Calculated properties

N12 predicts that Co₆NiTi (space group P4/mmm, No. 123) (P4/mmm order with 33% unlike pairs) has a total magnetic moment per atom of 1.0 μ_B/atom. HSE06 gives AsBiK₄Na₂ (space group P6̄m2, No. 187) a heat of formation of -0.4 eV per atom.